First-principles data

[rev-vdW-DF2] GeO (space group No. 64): average electron effective mass = 0.39 m_e
[vdW-DF] KTlO (space group No. 12), +1.6% [100] uniaxial strain, lateral dimensions fixed: average electron effective mass = 0.42 m_e
[HSE06] CdCoC₄N₄Se₄ (space group No. 82): average electron effective mass = 1.42 m_e
[PBEsol] cotunnite HfO2 (space group Pnma), -1.5% biaxial strain in the (001) plane: average electron effective mass = 0.80 m_e
[vdW-DF-cx] NaLi₂Rh₃S₆ (space group No. 148), +0.8% uniaxial strain parallel to [0001] (remark: doubtful): average electron effective mass = 0.39 m_e
[HSEsol] C₂₂H₂₄S₂ (space group No. 2): average electron effective mass = 4.01 m_e
[MVS] ZnIn₂GeO₆ (space group No. 146): average electron effective mass = 0.23 m_e
[r2SCAN+rVV10] PbMg7S6Se2 (space group P3m1): average electron effective mass = 1.24 m_e
[rev-vdW-DF2] MgTe (space group P-3m1): average electron effective mass = 0.27 m_e
[r2SCAN] NaCaLuF₆ (space group No. 143): average electron effective mass = 0.55 m_e
[PBEsol] K₇AgO₄ (space group No. 44): average electron effective mass = 0.42 m_e
[rVV10] C₉H₁₀N₂ (space group No. 4): average electron effective mass = 1.30 m_e
[PBEsol] A-type Y2O3 (space group P-3m1), -3% uniaxial strain along [11-20]: average electron effective mass = 0.79 m_e
[WC] BaLaO₆I (space group No. 149): average electron effective mass = 0.69 m_e
[rev-vdW-DF2] H₃CdSCl₃ (space group No. 6): average electron effective mass = 0.24 m_e
[PBEsol] Cs3RhF6 (space group C2/m), +1% uniaxial strain along [010] (remark: doubtful): average electron effective mass = 2.14 m_e
[SCAN+rVV10] ZrS2 (space group P63mc), +1% biaxial strain in the (0001) plane, other dimensions held: average electron effective mass = 0.77 m_e
[PBEsol] LaScAl₂O₆ (space group No. 44): average electron effective mass = 1.59 m_e
[SCAN] tetragonal CaTiO₃ (remark: doubtful): average electron effective mass = 0.87 m_e
[mBJ] ordered AlP₀.₆₂₅As₀.₃₇₅ (space group No. 38), fixed Al₈P₅Sb₃ cell (remark: doubtful): average electron effective mass = 0.38 m_e
[r2SCAN+rVV10] ordered NaLiMg₀.₅Zn₀.₅Te₂ (space group No. 8), +2.4% uniaxial strain parallel to [010]: average electron effective mass = 0.20 m_e
[LDA] Pb4H6Cl10Si4 (space group P-1), -1.2% uniaxial strain along [100]: average electron effective mass = 1.10 m_e
[r2SCAN] Lu₂S₃ (space group No. 62), +2% [001] uniaxial strain, lateral dimensions fixed: average electron effective mass = 0.45 m_e
[r2SCAN] ordered Al₀.₅Ga₀.₅Sb₀.₇₅As₀.₂₅ (space group No. 156): average electron effective mass = 0.12 m_e
[PBEsol] ordered Ga₀.₂Al₀.₈As₀.₄Sb₀.₆ (space group No. 119) (remark: doubtful): average electron effective mass = 0.18 m_e
[LDA] C6H4BCl3N2Se (space group C2/m), at 6 GPa: average electron effective mass = 2.53 m_e
[r2SCAN] Cd₆S₂SeTe₃ (space group No. 156): average electron effective mass = 0.11 m_e
[HSE06+D3(BJ)] C₆H₂Cl₂O₄ (space group No. 14): average electron effective mass = 3.13 m_e
[HSE06+D3(BJ)] C4H4GaI3N2 (space group P-1), -1.6% biaxial strain in the (001) plane (remark: doubtful: the result may have an error that comes from the set-up or the analysis): average electron effective mass = 5.50 m_e
[TASK] SrB₂PtO₆ (space group No. 148), ε_biax = -2.4% in the (0001) plane: average electron effective mass = 2.33 m_e
[PBEsol] In₄Hf₂GeO₁₂ (space group No. 1): average electron effective mass = 0.28 m_e
[HSE06] MgGaSiN₃ (space group No. 9), ε_biax = -1% in the (001) plane: average electron effective mass = 0.32 m_e